According to PBE, delta-molybdenum mononitride [P6_3mc, hexagonal] (-1% axial strain in the [0001] direction) (remark: doubtful) has an E(ε) − E(0) of 2.052 meV/atom. According to GFN1-xTB (tight binding), AlB7N8 [Cmm2] (-1.5% uniaxial strain along [100], other dimensions held) has an E(ε) − E(0) of 4.848 meV/atom and a tension-positive uniaxial stress of -10.30 GPa. According to LDA, rocksalt cesium fluoride [Fm-3m, cubic] ((001) plane strained biaxially by +4.5%) has an E(ε) − E(0) of 18.57 meV/atom and a mean in-plane stress σ∥ (positive = tensile) of 2.408 GPa. According to PET-OMat-S (machine-learned potential), WMo3N2 [Imm2] (-0.8% biaxial strain in the (100) plane) has an E(ε) − E(0) of 3.253 meV/atom and a mean in-plane stress σ∥ (positive = tensile) of -5.480 GPa. According to Stillinger-Weber (force field), an atomically thin sheet of MoWTe4 (uniaxial strain of +6% parallel to the shortest primitive vector, no Poisson relaxation) has an E(ε) − E(0) of 32.86 meV/atom and a σ2D (uniaxial, tensile positive) of 4.544 N/m. At the PBEsol level, Sn2Cu3Ag3 [Pm, monoclinic] ((001) plane strained biaxially by +1.5%) (remark: doubtful) shows an E(ε) − E(0) of 3.439 meV/atom. At the PBEsol level, NaCl-type barium sulfide (-2% axial strain in the [001] direction) shows an E(ε) − E(0) of 4.479 meV/atom and a tension-positive uniaxial stress of -2.269 GPa. According to PET-OMAD-S (machine-learned potential), TiSi3O8 [Cmmm, orthorhombic] ((100) plane strained biaxially by -0.8%) has an E(ε) − E(0) of 2.274 meV/atom and a mean in-plane stress σ∥ (positive = tensile) of -5.476 GPa. According to PET-OMAD-S (machine-learned potential), Zn2MgO3 [P6_3mc, hexagonal] (under uniaxial strain of +2.4% in the [1-100] direction, other dimensions fixed) has an E(ε) − E(0) of 4.126 meV/atom and a tension-positive uniaxial stress of 4.647 GPa. At the PET-OMAD-S (machine-learned potential) level, Ge5SiN8 [Pm, monoclinic] ((100) plane strained biaxially by +2%, remaining dimensions unchanged) shows an E(ε) − E(0) of 13.13 meV/atom and a mean in-plane stress σ∥ (positive = tensile) of 8.380 GPa. According to MACE-MPA-0 (machine-learned potential), a sheet of MnBi2S4 (+0.5% biaxial strain in its plane) has an E(ε) − E(0) of 0.346 meV/atom and a mean in-plane 2D stress (positive = tensile) of 0.569 N/m. According to PBEsol, Al3P2As [P3m1, trigonal] ((0001) plane strained biaxially by -2.4%, remaining dimensions unchanged) has an E(ε) − E(0) of 16.41 meV/atom and a mean in-plane stress σ∥ (positive = tensile) of -5.331 GPa. At the CHGNet 0.3.0 (machine-learned potential) level, WTa [Cmmm, orthorhombic] ((100) plane strained biaxially by -2.4%) shows an E(ε) − E(0) of 10.40 meV/atom and a mean in-plane stress σ∥ (positive = tensile) of -4.144 GPa. According to PBEsol, Ge9Si [R3m, rhombohedral] ((0001) plane strained biaxially by -1.2%) has an E(ε) − E(0) of 3.479 meV/atom and a mean in-plane stress σ∥ (positive = tensile) of -2.140 GPa. At the PBE level, Zn3MgS4 [P-43m, cubic] ((111) plane strained biaxially by -1%) shows an E(ε) − E(0) of 2.120 meV/atom and a mean in-plane stress σ∥ (positive = tensile) of -1.341 GPa. At the rigid-ion Morse (force field) level, tetragonal SrTiO3 [I4/mcm] (+4.5% shear strain between [110] and [001]) (remark: doubtful) shows an E(ε) − E(0) of 9.634 meV/atom and a shearing stress (τ) of 5.695 GPa. At the PBE level, Al3PAs2 [P3m1, trigonal] (under uniaxial strain of -3% in the [11-20] direction, other dimensions fixed) shows an E(ε) − E(0) of 9.136 meV/atom and a tension-positive uniaxial stress of -4.361 GPa. According to PBE, AlGa5N4P2 [Cm, monoclinic] ((001) plane strained biaxially by +1%) has an E(ε) − E(0) of 1.975 meV/atom and a mean in-plane stress σ∥ (positive = tensile) of 2.262 GPa. At the non-SCC DFTB (tight binding) level, silica [I4/mmm, tetragonal] ((001) plane strained biaxially by +0.5%) shows an E(ε) − E(0) of 0.463 meV/atom and a mean in-plane stress σ∥ (positive = tensile) of 0.892 GPa. At the PET-OMat-S (machine-learned potential) level, HfMo2N3 [C2/m] (+1.6% uniaxial strain along [010], other dimensions held) shows an E(ε) − E(0) of 3.585 meV/atom and a tension-positive uniaxial stress of 6.665 GPa. At the PBEsol level, Ni3GeSi2 [Pm, monoclinic] (+1% axial strain in the [001] direction) (remark: doubtful: the k-mesh, or the interpolation on it, may be too coarse) shows an E(ε) − E(0) of 0.366 meV/atom and a tension-positive uniaxial stress of 0.642 GPa. At the GFN1-xTB (tight binding) level, In3GaN4 [Pm] (+0.8% uniaxial strain along [010]) shows an E(ε) − E(0) of 0.304 meV/atom and a tension-positive uniaxial stress of 0.742 GPa. At the PET-OMat-S (machine-learned potential) level, Fe2Mn [P-3m1, trigonal] ((0001) plane strained biaxially by -1%) shows an E(ε) − E(0) of 2.914 meV/atom and a mean in-plane stress σ∥ (positive = tensile) of -4.255 GPa. At the MACE-MPA-0 (machine-learned potential) level, HfWO5 [Pmm2] (+2% biaxial strain in the (001) plane) shows an E(ε) − E(0) of 14.76 meV/atom and a mean in-plane stress σ∥ (positive = tensile) of 7.777 GPa. At the PET-MAD-S 1.6 (machine-learned potential) level, NbTi2HfN4 [P4mm, tetragonal] ((100) plane strained biaxially by +1.5%) shows an E(ε) − E(0) of 5.945 meV/atom and a mean in-plane stress σ∥ (positive = tensile) of 5.944 GPa. According to rev-vdW-DF2, GeBi4Te7 [P-3m1, trigonal] (+6.75% [1-100]/[0001] shear strain) has an E(ε) − E(0) of 15.71 meV/atom and a shearing stress (τ) of 2.225 GPa. At the EAM (force field) level, Cu6Ni2Pt3Co [Pmm2, orthorhombic] ((100) plane strained biaxially by +2.4%, remaining dimensions unchanged) shows an E(ε) − E(0) of 14.74 meV/atom and a mean in-plane stress σ∥ (positive = tensile) of 7.689 GPa. At the EAM (force field) level, Al6CuPt2 [I4/mmm, tetragonal] ((001) plane strained biaxially by +0.75%) shows an E(ε) − E(0) of 0.391 meV/atom and a mean in-plane stress σ∥ (positive = tensile) of 0.490 GPa. At the PBEsol level, geikielite (magnesium titanate) (-3% axial strain in the [11-20] direction) shows an E(ε) − E(0) of 7.398 meV/atom and a tension-positive uniaxial stress of -7.299 GPa. According to CHGNet 0.3.0 (machine-learned potential), CsK3Cl4 [Pm-3m] (+1.6% biaxial strain in the (001) plane, other dimensions held) has an E(ε) − E(0) of 2.222 meV/atom and a mean in-plane stress σ∥ (positive = tensile) of 0.580 GPa. According to MACE-MPA-0 (machine-learned potential), MoGeSi [I4mm, tetragonal] ((110) plane strained biaxially by -1.2%) has an E(ε) − E(0) of 6.360 meV/atom and a mean in-plane stress σ∥ (positive = tensile) of -6.066 GPa. At the LDA level, SnGeO4 [Cmmm] (-2% biaxial strain in the (001) plane) shows an E(ε) − E(0) of 9.712 meV/atom and a mean in-plane stress σ∥ (positive = tensile) of -7.769 GPa.